Calculated properties

Crystal; Symmetry; System; Functional; Remark; E_f [eV]
tetragonal Mg2CdZn2Se5; I-4m2; Cd_Zn^{0} defect, pure-element reservoirs, 30-atom supercell; DFT-HSE06; doubtful: it includes the strain energy of another functional's geometry; 0.24
orthorhombic Sc5BiSe4; Immm; V_Sc^{0} defect (site 2 of 3), pure-element reservoirs, 30-atom supercell; DFT-PBEsol; -; 1.00
orthorhombic SrMgInAl2; Imm2; O_i^{0} defect, pure-element reservoirs, 25-atom supercell; SevenNet-l3i5 (machine-learned potential); -; -3.70
rhombohedral Y5Zr3N8; R-3m; V_Y^{0} defect (site 1 of 3), pure-element reservoirs, 32-atom supercell; DFT-HSE06; doubtful: it includes the strain energy of another functional's geometry; 5.09
orthorhombic Rb2NiAs2; Cmcm; V_Rb^{0} defect (16-fold site), pure-element reservoirs, 30-atom supercell; r2SCAN+rVV10; doubtful: it includes the strain energy of another functional's geometry; 1.29
tetragonal CaMg2Cu4; I4/mmm; Ca_Mg^{0} defect, pure-element reservoirs, 28-atom supercell; r2SCAN+D3(BJ)-ATM; -; 0.80
Zn8S5SeTe2; P3m1; neutral S vacancy (site 5 of 5), 64-atom cell, from the pure elements; DFT-HSE06; -; 3.94
orthorhombic Cu2HgSnSe2Te2; Fmm2; Se_Te^{0} defect, pure-element reservoirs, 32-atom supercell; r2SCAN+D3(BJ)-ATM; -; -0.31
Sr3Mn2O7; I4/mmm; neutral O vacancy (site 2 of 3), 48-atom cell, from the pure elements; DFT-PBEsol; not the ground state; 3.09
NaFeAlH6; P312; neutral Na vacancy, 72-atom cell, from the pure elements; PET-OMat-S (machine-learned potential); -; 1.06
Ca2Pt3NiSi4; P-4m2; neutral Si vacancy (site 2 of 3), 30-atom cell, from the pure elements; DFT-PBEsol; -; 1.59
trigonal NbGaF6; P312; O_i^{0} defect, pure-element reservoirs, 24-atom supercell; DFT-PBEsol; -; -2.35
monoclinic IrGe2; C2/m; Ir_Ge^{0} defect (5-fold site), 36-atom supercell, Ge-rich conditions; DFT-HSE06; doubtful: it includes the strain energy of another functional's geometry; 2.65
tetragonal YScCu2O2Se2; P4mm; Cu_Se^{0} defect (site 2 of 2), pure-element reservoirs, 32-atom supercell; DFT (LDA); doubtful: it includes the strain energy of another functional's geometry; 3.47
tetragonal ScHf2Ir9; P4/mmm; V_Ir^{0} defect (site 1 of 4), pure-element reservoirs, 24-atom supercell; rMS-RPBEl; doubtful: it includes the strain energy of another functional's geometry; 2.82
rhombohedral Ti7TaC4; R3m; V_C^{0} defect (next to 6 Ti), pure-element reservoirs, 24-atom supercell; DFT-HSE06; doubtful: it includes the strain energy of another functional's geometry; 3.42
orthorhombic TiNb2WAl12; Cmm2; V_Al^{0} defect (next to 8 Al, 3 Nb and 1 W), pure-element reservoirs, 48-atom supercell; DFT-PBEsol; -; 1.86
ZrFe4Al8; I4/mmm; neutral Zr-on-Fe antisite, 26-atom cell, from the pure elements; DFT-r2SCAN; doubtful; 2.51
tetragonal Ca2Ni3CuGa4; P-4m2; V_Ni^{0} defect (4-fold site), pure-element reservoirs, 30-atom supercell; DFT-PBEsol; -; 0.64
orthorhombic Ba3SnS4; Pmm2; S_Sn^{0} defect, pure-element reservoirs, 32-atom supercell; DFT-PBEsol; -; 0.59
MgCd3O4; Cmmm; neutral Cd vacancy (site 1 of 2), 32-atom cell, from the pure elements; TM; -; 3.44
monoclinic Cd5S3Se2; C2; Se_S^{0} defect (site 1 of 2), pure-element reservoirs, 30-atom supercell; r2SCAN+D3(BJ); doubtful: it includes the strain energy of another functional's geometry; 0.21
tetragonal Sr2CoAuN; P4/mmm; Au_Sr^{0} defect, pure-element reservoirs, 30-atom supercell; PET-OMat-S (machine-learned potential); -; 2.12
trigonal Sc3Cu2Zn; P-3m1; Zn_Cu^{0} defect (site 1 of 3), pure-element reservoirs, 36-atom supercell; DFT-PBEsol; -; -0.14